Simulation summary

compound; symmetry; case; theory; result
InVO4; Cmcm; +0.75% biaxial strain in the (100) plane; GLLB-SC; theoretical energy band gap 4.99 eV
monoclinic CsRb₃AuI₂Cl; Pm, No. 6; -; r2SCAN; "mean electronic dielectric constant ε_∞ 2.784; isotropically averaged refractive index n(λ → ∞) 1.668"